First-principles data

formula	space group	case	theory	remark	result
Ir4Mg8Sr	I4/mmm	-	DFT-HSE06	-	density of states within about 0.4 eV of the Fermi energy 0.453 states/eV per atom
Co2MoRu10Ta3	I4/mmm	-	DFT-r2SCAN	-	density of states within about 0.4 eV of the Fermi energy 1.015 states/eV per atom; excess enthalpy over a mechanical mixture of P4/mmm Ta2Ru5Co and P4/mmm Mo2Ru5Co -2.938 meV per atom
SiZr2	I4/mcm	Na at the Si position, 1 out of 8	optB86b-vdW	-	density of states within about 0.4 eV of the Fermi energy 0.689 states/eV per atom
Ba3Ag2	R-3	Cs substituting for Ba (14-fold site), 1 in 18	DFT-r2SCAN	-	density of states within about 0.4 eV of the Fermi energy 0.965 states/eV per atom
Al3GePd3Pt	R3	neutral O interstitial, 32-site supercell	DFT-HSE06	-	density of states within about 0.4 eV of the Fermi energy 0.145 states/eV per atom
CaPtAuAl2	P4/nmm	neutral Al interstitial, 30-atom cell	HSE03	-	density of states within about 0.4 eV of the Fermi energy 0.384 states/eV per atom
As3Ca2CuPd4	P-4m2	-	DFT-HSE06	-	density of states within about 0.4 eV of the Fermi energy 0.374 states/eV per atom
SnZr2	I4/mmm	neutral native Zr interstitial, 27-site supercell	DFT (LDA)	doubtful: the average over energy may be far from the value at the Fermi level itself, and can even change the other way	density of states within about 0.4 eV of the Fermi energy 0.810 states/eV per atom
Au2Pd7Ta3	I4/mmm	neutral Au-on-Pd antisite (next to 2 Au, 6 Pd and 4 Ta), 24-site supercell	r2SCAN+rVV10+SOC	-	density of states within about 0.4 eV of the Fermi energy 0.497 states/eV per atom
C5FTi6	C2/m	-	DFT-r2SCAN	-	density of states within about 0.4 eV of the Fermi energy 0.309 states/eV per atom
O3SrTc	Imma	neutral vacant Sr site, 30-site supercell	SCAN	-	density of states within about 0.4 eV of the Fermi energy 0.604 states/eV per atom
B5Ir3Mo2	Imm2	-	vdW-DF	-	density of states within about 0.4 eV of the Fermi energy 0.367 states/eV per atom
Si3Ti13	Pmm2	neutral vacant Si site (site 1 of 3), 32-site supercell	DFT-HSE06	-	density of states within about 0.4 eV of the Fermi energy 0.606 states/eV per atom
TiCu2Al	Fm-3m	W substituting for Cu, 1 in 16	DFT-r2SCAN	-	density of states within about 0.4 eV of the Fermi energy 0.409 states/eV per atom
C6Hf3NbTi2	C2/m	neutral Hf-on-Ti antisite, 24-site supercell	DFT-r2SCAN	-	density of states within about 0.4 eV of the Fermi energy 0.177 states/eV per atom
Ca2Pt4Sn3Zn	P-4m2	neutral vacant Pt site (site 2 of 3), 30-site supercell	AM05	-	density of states within about 0.4 eV of the Fermi energy 0.475 states/eV per atom